We ran optB88-vdW on a neutral vacant vanadium site (site 4 of 5) in monoclinic V11Fe (C2/m) (Fe-rich environment, 24 atoms per supercell) (remark: doubtful: it includes the strain energy of another functional's geometry) and found that its formation energy is 2.8 eV. When a (100)-oriented monoclinic Pt7Ag4 surface (C2/m) (8.9 Å thick) is calculated with HISS, the density of states within about 0.2 eV of the Fermi level is 0.570 states/eV per atom. When orthorhombic ZrNbSi (Pnma) is calculated with PBEsol, the volume is 18 Å³ per atom. We ran EAM (force field) on rhombohedral PdNiCu2 (R-3m) and found that its volume is 13 Å³ per atom. We ran r²SCAN on neutral antisite Zr on the Ni sublattice in orthorhombic ZrNiSi (Pnma) (pure-element reservoirs, 24-atom supercell) and found that its formation energy is 2.7 eV. We ran PBEsol on orthorhombic Ag8InGaSn2Sb4 (Fmm2) (remark: doubtful: the cell and its end members may not have kept one structure) and found that its energy of mixing from Ag4InSnSb2 and Ag4GaSnSb2 in the Pmm2 structure is 2.426 meV/atom. When a neutral vacant Ga site in orthorhombic V3GaN (Cmcm) (pure-element reservoirs, 30-atom supercell) is calculated with SOGGA (remark: doubtful: it includes the strain energy of another functional's geometry), the formation energy is 3.1 eV. When neutral N at an interstitial site in hexagonal Ba3In3Ga2 (P63/mmc) (pure-element reservoirs, 32-atom supercell) is calculated with vdW-DF (remark: doubtful: it includes the strain energy of another functional's geometry), the formation energy is -0.4 eV.